{"formula": "BaYAgTe₃", "sg": "#63", "xc": "r2SCAN+rVV10", "theoretical Kane energy of the transition across the least direct gap [eV]": 0.02}
{"formula": "CsInBr₃", "sg": "#225", "xc": "r2SCAN+rVV10", "density [g/cm³]": 4.38, "energy above competing phases [meV/atom]": 22, "cohesive energy [eV/atom]": 2.99}
{"formula": "SrSn2Cl6", "sg": "P-62m", "xc": "r2SCAN+rVV10", "volume [Å³ per atom]": 24.4}
{"formula": "KPd₂O₃", "sg": "#166", "xc": "DFT-r2SCAN", "density [g/cm³]": 5.00, "energy above competing phases [meV/atom]": -65, "cohesive energy [eV/atom]": 3.85}